| Formula | Space group | System | Theory | Remark | Calculated band gap [eV] |
|---|---|---|---|---|---|
| FeAsSb | No. 10 | - | HSE06 hybrid DFT | doubtful | 0.50 |
| WNb (110) | No. 38 | film thickness 7.8 Å | HSE06 hybrid DFT | - | 0.00 |
| Mg2CdSe3 | Cc | (010) surface, 12.7 Å film | N12-SX | - | 3.20 |
| Ga$_2$Y$_2$Se (11$\bar{2}$0) | No. 166 | film thickness 6.1 Å | HSE06 hybrid DFT | - | 0.00 |
| Al$_3$In$_3$Se$_2$Te$_4$ | No. 8 | - | DFT-LDA | - | 1.10 |
| Sn$_2$Ca$_6$O (111) | No. 225 | film thickness 11.2 Å | DFT (PBEsol) | - | 0.00 |
| CrInO$_3$ (100) | No. 62 | film thickness 8.0 Å | r²SCAN+rVV10 | not the ground state | 0.70 |
| Eu$_2$PBr (10$\bar{1}$0) | No. 166 | film thickness 7.3 Å | HSE06 hybrid DFT | - | 0.00 |
| Zn$_3$Cd$_2$SSe$_4$ (100) | No. 5 | film thickness 9.1 Å | HSE06 hybrid DFT | - | 1.94 |
| half-Heusler RhThSb (110) | - | film thickness 11.7 Å | HSE06 hybrid DFT | - | 0.56 |
| CdMgSTe (11$\bar{2}$0) | No. 160 | film thickness 10.8 Å | r²SCAN+D3(BJ)-ATM | - | 1.91 |
| BiLaO$_4$ (001) | No. 15 | film thickness 8.3 Å | HSE12 | - | 2.79 |
| VZnLa$_2$O$_6$ (11$\bar{2}$0) | No. 148 | film thickness 11.1 Å | HSE12 | - | 3.20 |
| Al$_3$InP$_4$ (010) | No. 8 | film thickness 9.8 Å | DFT (PBEsol) | - | 1.62 |
| Bi$_2$CaS$_4$ | No. 166 | free-standing 2D crystal, 2L | vdW-DF2 | - | 1.23 |
| Pd5AuCu4 | Amm2 | - | HSE06 hybrid DFT | - | 0.00 |
| ZnTaTiC (11$\bar{2}$0) | No. 160 | film thickness 9.2 Å | GAM | - | 0.00 |
| InRu$_2$Ta (110) | No. 225 | film thickness 8.9 Å | HSE06 hybrid DFT | - | 0.00 |
| platinum monoboride | - | slab model of the (100) surface, approximately 8 Å thick, with Co on the outermost Pt sites | HSE12 | - | 0.00 |
| TiNb2Ge6 | C222 | - | optB88-vdW | - | 0.00 |
| Ti$_5$Se$_4$ (110) | No. 87 | film thickness 20.3 Å | DFT (PBEsol) | - | 0.00 |
| In$_8$SeS$_7$ | No. 160 | - | GW (G0W0 from r²SCAN) | - | 1.83 |
| PdCoFe$_{10}$ | No. 12 | - | HSE06 hybrid DFT | - | 0.00 |
| GaNi$_2$Si (110) | No. 123 | film thickness 5.9 Å | HSE06 hybrid DFT | - | 0.00 |